Computed values

In₂Ga₃P₄Sb [Cm]; GW (G0W0@r2SCAN); calculated energy band gap 1.41 eV
BaScSn [P4/nmm]; WC; density of electronic states g(E) within roughly 0.2 eV on either side of the Fermi level 1.287 states/eV per atom
MoCu₂Al [P6₃/mmc]; SevenNet-0 (machine-learned potential); C11 -95.25 GPa; C12 388.3 GPa; C13 83.32 GPa; C33 172.2 GPa; C44 11.67 GPa
GeS₂ [P4₁2₁2]; DSH; calculated energy band gap 3.45 eV; vs experimental value: GeS2 (phase not stated): band gap 3.4 eV
RuAl2 [Fddd], +1% biaxial strain in the (100) plane, other dimensions held; DFT-r2SCAN; average nearest-neighbor distance ⟨dNN⟩ 2.590 angstrom; shortest Al–neighbor distance in the first coordination shell 2.590 angstrom; longest center-to-vertex distance in the Al coordination polyhedron 2.753 angstrom
Sr₄SbTe₂Cl [I4/mmm]; GLLB-SC; harmonic average of the effective mass of holes over crystal directions 0.610 mₑ
Pb6SnSe7 [R-3m]; DFT-PBEsol; lowest zone-center optical phonon frequency (negative if imaginary) 25.89 cm⁻¹
Lu₂Al₂GaN₅ [R3̄m], -1.2% uniaxial strain along [1-100]; r2SCAN+D3(BJ)-ATM; calculated energy band gap 1.44 eV
Ba₅Sb₃P [Cmc2₁]; DFT-PBEsol; formation energy from the elements -1.05 eV per atom
VO₂F [Imma], on the lattice of TaO2F; HISS; calculated lowest direct bandgap 1.458 eV
Ba₂SnF₆ [Immm]; MS0; formation energy from the elements -3.35 eV per atom
SrAl2Te2Se2 [Pnc2]; DFT-PBEsol; compression modulus 29 GPa
SnSiC [Imm2], on the lattice of GeSiC; PET-OMat-S (machine-learned potential); lowest zone-center optical phonon frequency (negative if imaginary) 70.19 cm⁻¹
MoCuFeAl [P4mm]; DFT-r2SCAN; D_calc 7.957 g/cm³; average nearest-neighbor distance ⟨dNN⟩ 2.484 angstrom; lattice constant a 2.784 angstrom; c-axis length 6.527 angstrom; ⟨dNN⟩ (Cu site, 14-fold coordination) 2.769 angstrom
MgZrRu4 [F-43m], +3% biaxial strain in the (001) plane; LDA (VWN); calculated energy band gap 0.00 eV
Pb₃SSeTe [I4mm]; DFT-PBEsol; V/N 29.4 Å³/atom